Ge2C3 (R3m) by rVV10 => average volume per atom 11.6 Å³ per atom
Ca4PSbO (I4mm), +1.6% biaxial strain in the (001) plane by DFT (PBE) => average volume per atom 24.8 Å³ per atom